- grain-boundary Zr in fcc Cu, S11 (113)[1-10] symmetric tilt boundary, Cu substitutional site, 2.2 Å off the boundary plane, 1 solute/0.85 nm²: r2SCAN meta-GGA (remark: this method missed its lab check) segregation energy relative to a substitutional site in bulk Cu (negative = favorable segregation) -0.13 eV